antifluorite Na₂Se, +2% biaxial strain in the (110) plane, other dimensions held; PBEsol (remark: doubtful); hole mass (harmonic mean over directions): 0.776 m_e
B₅P₃As₂ [No. 160], +1% biaxial strain in the (0001) plane; r2SCAN; hole mass (harmonic mean over directions): 0.261 m_e; energy relative to the unstrained cell: 2.918 meV/atom; mean in-plane stress, positive in tension: 3.971 GPa
LiHNb₂O₆ [No. 146]; PBEsol; hole mass (harmonic mean over directions): 1.762 m_e
PbFCl [No. 194], +1% uniaxial strain along [0001], other dimensions held; PBEsol; hole mass (harmonic mean over directions): 0.819 m_e; energy relative to the unstrained cell: 0.061 meV/atom; uniaxial stress, positive in tension: 0.454 GPa
ordered In₀.₂₅Ga₀.₇₅N [No. 156], -2% uniaxial strain along [0001]; mBJ; hole mass (harmonic mean over directions): 0.727 m_e
β-Si₃N₄; PBEsol; hole mass (harmonic mean over directions): 0.969 m_e
Cu2InGaO4 [P-3m1]; PBE (remark: doubtful); hole mass (harmonic mean over directions): 3.140 m_e
GeSi₂O₆ [No. 5], +3% biaxial strain in the (001) plane; PBEsol (remark: doubtful); hole mass (harmonic mean over directions): 3.178 m_e
orthorhombic La₂Ti₂O₇ [No. 36]; WC (remark: doubtful); hole mass (harmonic mean over directions): 3.711 m_e
Sb2AlP2As [Cm], on the lattice of Sb2GaP2As; PBE+D3(BJ) (remark: doubtful: the gap is so narrow that the bands may be inverted); hole mass (harmonic mean over directions): 0.398 m_e
thortveitite (Sc₂Si₂O₇) [No. 12]; PBE (remark: doubtful); hole mass (harmonic mean over directions): 3.247 m_e
ordered Ge₀.₂₅Si₀.₇₅ [No. 8], -1% uniaxial strain along [001]; GFN1-xTB (tight binding) (remark: doubtful: the gap is so narrow that the bands may be inverted); hole mass (harmonic mean over directions): 0.409 m_e